Computed values

With r2SCAN on r2SCAN+rVV10 geometries, we obtain for the reaction Si-O + H2 → Si-H + H-O of one molecule with one Si-O bond in amorphous La₂Si₂O₇ network (for cleavage of one typical Si–O bond of length 1.61 Å, Si center bound to 4 O, departing O bound to 1 Si and 2 La, angles at O of 100° and 143° to the bond) (remark: not checked against measurements; a learned potential made the glass; the search is unsure in glasses with a metal) an energy of the molecular precursor state relative to the gas-phase molecule plus the empty glass of 0.82 eV.

With r2SCAN on r2SCAN+rVV10 geometries, we obtain for the reaction Sn-O + H2O → Sn-OH + H-O of one molecule with one Sn-O bond in amorphous SnO₂ network (breaking one 1.93 Å bond, chosen for its low saddle-point energy, between an attacked Sn with 5 O ligands and a leaving O linking 2 Sn at an angle of 128°) (remark: not checked against measurements; a learned potential made the glass; the search is unsure in glasses with a metal) an energy of the molecular precursor state relative to the gas-phase molecule plus the empty glass of -0.29 eV.

With PBE0-D3(BJ) on r2SCAN+rVV10 geometries, we obtain for the reaction Sn-O + NH3 → Sn-NH2 + H-O of one molecule with one Sn-O bond in amorphous ZnSnO3 (at one 2.06 Å bond picked as typical, with the attacked Sn bonded to 6 O, and the leaving O to 2 Zn and 2 Sn at angles of 91°, 98° and 104° to the bond) (remark: not checked against measurements; a learned potential made the glass; other bonds change too; the search is unsure in glasses with a metal; includes a lasting rearrangement of the glass) an energy of the molecular precursor state relative to the gas-phase molecule plus the empty glass of 1.25 eV.

Calculations on the reaction Si-N + H2S → Si-SH + H-N of one molecule with one Si-N bond in amorphous Si₂N₂O network (a 1.87-Å bond chosen so that both the transition state and the product are low in energy, with 1 O and 3 N on the attacked Si and 3 Si on the leaving N at 89° and 153° to the bond) with rev-vdW-DF2 on r2SCAN+rVV10 geometries (remark: not checked against measurements; a learned potential made the glass) yield an energy of the molecular precursor state relative to the gas-phase molecule plus the empty glass of 0.46 eV.

Calculations on the reaction Si-N + HBr → Si-Br + H-N of one molecule with one Si-N bond in Si-rich hydrogenated amorphous silicon nitride (a-SiN:H, 13 at.% H, Si₅₂N₅₆H₁₆ supercell) (at one 1.78 Å bond selected for its low-energy transition state, attacked Si coordinated to 3 N and 1 Si, leaving N to 3 Si at 103° and 113° to that bond) with r2SCAN on r2SCAN+rVV10 geometries (remark: not checked against measurements; the glass is a bond-switching model) yield an energy of the molecular precursor state relative to the gas-phase molecule plus the empty glass of 0.04 eV.

With r2SCAN+rVV10, we obtain for the reaction Si-O + H2 → Si-H + H-O of one molecule with one Si-O bond in non-crystalline SiOₓ of composition x = 1.75 (Si₄₀O₇₀ cell) (for a single 1.65 Å bond selected for its low transition-state energy, attacked Si coordinated by 3 O and 1 Si, leaving O by 2 Si, Si–O–Si angle 135°) (remark: not checked against measurements; the glass is a bond-switching model) an energy of the molecular precursor state relative to the gas-phase molecule plus the empty glass of -0.12 eV.

With r2SCAN+rVV10, we obtain for the reaction P-O + CH3OH → P-OCH3 + H-O of one molecule with one P-O bond in BPSG with an atomic ratio B:P:Si = 3:2:14 (modeled as Si₂₈B₆P₄O₇₅) (for cleavage of one typical 1.57 Å bond between the P under attack (bound to 4 O) and the departing O (bound to 1 P and 1 Si, bond angle 123°)) (remark: not checked against measurements; the glass is a bond-switching model) an energy of the molecular precursor state relative to the gas-phase molecule plus the empty glass of -0.67 eV.

Calculations on the reaction S-S + NH3 → S-NH2 + H-S of one molecule with one S-S bond in amorphous GeS₂ network (single bond picked as typical, 2.06 Å, attacked S with S/Ge neighbour counts 1/1, leaving S with S/Ge counts 1/1, angle 94° to the bond) with PBE0-D3(BJ) on r2SCAN+rVV10 geometries (remark: not checked against measurements; a learned potential made the glass; other bonds change too; includes a lasting rearrangement of the glass) yield an energy of the molecular precursor state relative to the gas-phase molecule plus the empty glass of -0.23 eV.

Calculations on the reaction Si-O + H2S → Si-SH + H-O of one molecule with one Si-O bond in amorphous fluorinated silicon oxide (SiOF) with 7 at.% fluorine (simulation cell Si₃₆F₈O₆₈) (attack at the Si of one SiO4 unit, 1.63 Å bond picked for low final-state energy, leaving O shared by 2 Si with a bridging angle of 128°) with rev-vdW-DF2 on r2SCAN+rVV10 geometries (remark: not checked against measurements; the glass is a bond-switching model) yield an energy of the molecular precursor state relative to the gas-phase molecule plus the empty glass of 0.15 eV.

Calculations on the reaction Nb-O + H2S → Nb-SH + H-O of one molecule with one Nb-O bond in amorphous Nb2O5 (at one 2.01 Å bond picked for a low transition state, with the attacked Nb bonded to 5 O, and the leaving O to 2 Nb at an angle of 151° to the bond) with r2SCAN on r2SCAN+rVV10 geometries (remark: not checked against measurements; a learned potential made the glass; other bonds change too; the search is unsure in glasses with a metal) yield an energy of the molecular precursor state relative to the gas-phase molecule plus the empty glass of 0.11 eV.

With r2SCAN+rVV10, we obtain for the reaction Hf-N + HCl → Hf-Cl + H-N of one molecule with one Hf-N bond in amorphous Hf₂Si₂O₅N₂ network (cleavage of one 2.12 Å bond selected for a low-lying TS, attacked Hf coordinated to 3 O and 2 N, departing N to 1 Si and 2 Hf at 99° and 135° relative to the cleaved bond) (remark: not checked against measurements; a learned potential made the glass; the search is unsure in glasses with a metal) an energy of the molecular precursor state relative to the gas-phase molecule plus the empty glass of 0.25 eV.

With rev-vdW-DF2 on r2SCAN+rVV10 geometries, we obtain for the reaction Se-Se + H2O → Se-OH + H-Se of one molecule with one Se-Se bond in amorphous As₂Se₃ network (single bond picked as typical, 2.36 Å, attacked Se with Se/As neighbour counts 1/1, leaving Se with Se/As counts 1/1, angle 108° to the bond) (remark: not checked against measurements; a learned potential made the glass) an energy of the molecular precursor state relative to the gas-phase molecule plus the empty glass of -0.36 eV.